Formula & System & Functional & Remark & Result \\
\hline
SiO2(101) (α-cristobalite, 4.9 single silanols/nm²) & band of the Si-O stretch of OH bonded to Si (mixed with the bend of OH bonded to Si; motion of the slab's own bonds; the lower in wavenumber of 2 such; one mode per cell) at the reacting site after the step O-SiMe3* + SiH2Cl2 → O-SiH2Cl* + SiMe3Cl (earlier: SiMe3(NMe2) binds at O-H and loses NMe2 as HNMe2), cell area 1.6 nm² & r2SCAN+rVV10 & not checked against measurements; the product may have lower forms & IIR per cell (E ⊥ surface) 26 km/mol \\
Si(110) covered with hydrogen except at the reacting site & band of the Si-C stretch of CH3 bonded to Si (mixed with the wag of SiH2 bonded to C and Ge; one mode per cell) at the reacting site after the step SiH3CH3(g) → SiH2CH3* + H* (at two bonded surface atoms (bare Ge and bare Ge)), cell area 1.3 nm² & r2SCAN+rVV10 & not checked against measurements; the product may have lower forms & IIR per cell (E ⊥ surface) 26 km/mol \\
β-Si3N4(0001) (NH2: 6.0 nm⁻², NH: 6.0 nm⁻²) & band of the rock of CH2 bonded to C and N (mixed with the rock of CH3 bonded to C; the lower in wavenumber of 2 such; one mode per cell) at the reacting site before the step N-Hf(NH2)(NEtMe)2* + NH3 → N-Hf(NH2)2(NEtMe)* + HNEtMe (earlier: Hf(NEtMe)4 binds at N-H and loses NEtMe as HNEtMe, then NH3 replaces the grafted group's NEtMe with NH2, releasing HNEtMe), cell area 1.5 nm² & PBEsol & not checked against measurements; rough, from few k-points & infrared band strength per cell, summed over the two in-plane axes 0.4 km/mol \\
amorphous HfO2 surface model (OH coverage = 6.7 nm⁻²) & band of the O-H stretch of OH bonded to two Hf (2 modes per cell) at the reacting site before the step O-H* + MoO2Cl2 → O-MoO2Cl* + HCl, cell area 1.2 nm² & r2SCAN+rVV10 & not checked against measurements; one small patch, and a learned potential made the glass & IIR per cell (E ⊥ surface) 64 km/mol \\